First-principles data

At the r2SCAN+D3(BJ) level, P replacing S in Ac2H4S (R-3m) (1 out of 7) shows a net μ_spin per cell of 1 Bohr magnetons and a maximum local spin moment of 0.589 Bohr magnetons. At the PET-OMat-S (machine-learned potential) level, Co2Cu2GaInTi2 (P-4m2) shows a V/N of 13.8 Å³ per atom. At the r2SCAN level, a neutral Sc antisite on the Cu site in Cu2NiSc3 (Cmmm) (24 atoms per supercell, pure elements as reference) shows a defect formation enthalpy ΔHf of 1.73 eV. At the HSE06 level, AsRhS (P2_13) shows a V/N of 16.0 Å³ per atom.